DFT results

TiNbSiGe (space group Cm, monoclinic), manganese dopant on a titanium site (MnTi), substitution level 1/8 by PBE -> ΔE_sub 1.21 eV
willemite-II silicon nitride, sulfur dopant on a nitrogen site (SN), substitution level 1/16 by PBEsol+D3(BJ) (remark: doubtful: it includes the strain energy of another functional's geometry) -> ΔE_sub 5.03 eV
ordered MoSSe0.5Te0.5 (space group P3m1, trigonal), bromine dopant on a selenium site (BrSe), substitution level 1/4 by PBE+D3(BJ) -> ΔE_sub 1.10 eV
NbWSe4 (space group P-6m2, hexagonal), antimony dopant on a niobium site (SbNb), substitution level 1/4 by vdW-DF-cx -> ΔE_sub 3.91 eV
NaAlSTe (space group Pmm2), Sb substituting for Te, 1 in 8 by SevenNet-l3i5 (machine-learned potential) -> ΔE_sub 0.76 eV
WSSe (space group P3m1, trigonal), arsenic dopant on a sulfur site (AsS) (site 3 of 4), substitution level 1/12 by PBE+D3(BJ) -> ΔE_sub 2.00 eV
perovskite CaNiH3, magnesium dopant on a calcium site (MgCa), substitution level 1/8 by PBEsol (remark: doubtful) -> ΔE_sub 1.42 eV
LiCl (lithium chloride) (space group Immm, orthorhombic), selenium dopant on a chlorine site (SeCl), +1.5% biaxial strain in the (110) plane, 1/27 doping by r2SCAN+rVV10 -> ΔE_sub 3.65 eV
ordered Sc0.6In0.4N (space group Immm, orthorhombic), tin dopant on a scandium site (SnSc) (site 1 of 2), substitution level 1/9 by SevenNet-0 (machine-learned potential) -> ΔE_sub 5.42 eV
ordered Mg0.625Zn0.375O (space group P-1, triclinic), gallium dopant on a zinc site (GaZn) (site 2 of 2), substitution level 1/6 by PBE -> ΔE_sub 1.05 eV
stannite Cu2HgSiTe4 (space group I-42m), B substituting for Si, 1 in 4 by revTPSS (remark: doubtful: it includes the strain energy of another functional's geometry) -> ΔE_sub 1.05 eV
ordered HfS1.75Se0.25 (space group P3m1, trigonal), arsenic dopant on a sulfur site (AsS) (site 2 of 3), substitution level 1/21 by r2SCAN+rVV10 (remark: doubtful: it includes the strain energy of another functional's geometry) -> ΔE_sub 3.16 eV
ordered Ge0.25Si0.75 (space group R-3, rhombohedral), arsenic dopant on a germanium site (AsGe), substitution level 1/8 by PBE -> ΔE_sub 0.13 eV
LaB6 (space group Pm-3m), N substituting for B, 1 in 24 by PBEsol -> ΔE_sub 2.37 eV
InS (indium monosulfide) (space group P63/mmc, hexagonal), lead dopant on an indium site (PbIn), substitution level 1/16 by optB86b-vdW (remark: doubtful: it includes the strain energy of another functional's geometry) -> ΔE_sub 1.35 eV
ordered Ga0.5Al0.5P (space group P3m1, trigonal), silicon dopant on a phosphorus site (SiP) (next to 3 Al and 1 Ga), substitution level 1/18 by r2SCAN+D3(BJ) (remark: doubtful: it includes the strain energy of another functional's geometry) -> ΔE_sub 2.80 eV
ordered Hf0.25Zr0.75O2 (space group P-4m2, tetragonal), yttrium dopant on a zirconium site (YZr) (site 2 of 2), substitution level 1/12 by MACE-MPA-0 (machine-learned potential) -> ΔE_sub 1.04 eV
LaIrIn5 (space group P4/mmm, tetragonal), platinum dopant on an iridium site (PtIr), substitution level 1/4 by PBEsol -> ΔE_sub -0.62 eV
RbSn2AsBr2 (space group P-6m2, hexagonal), selenium dopant on a bromine site (SeBr), substitution level 1/8 by PBEsol (remark: doubtful) -> ΔE_sub 1.01 eV
wurtzite BP (space group P63mc), Si substituting for P, 1 in 18 by SevenNet-l3i5 (machine-learned potential) -> ΔE_sub 1.07 eV
Ni3Cu3Sb2 (space group P-4m2, tetragonal), lead dopant on an antimony site (PbSb) (next to 8 Cu and 4 Ni), substitution level 1/8 by PBEsol -> ΔE_sub 0.94 eV
WVS4 (space group P-6m2, hexagonal), antimony dopant on a tungsten site (Sb_W), substitution level 1/4 by MACE-MPA-0 (machine-learned potential) (remark: doubtful: it includes the strain energy of another functional's geometry) -> ΔE_sub 4.64 eV
CoAl (cobalt aluminide) (space group R-3m, rhombohedral), iron dopant on a cobalt site (FeCo), substitution level 1/16 by optB88-vdW (remark: doubtful: it includes the strain energy of another functional's geometry) -> ΔE_sub 0.27 eV
Rb3TaO8 (space group I-42m), F substituting for O (site 1 of 2), 1 in 16 by SevenNet-l3i5+D3(BJ) (machine-learned potential) -> ΔE_sub -2.56 eV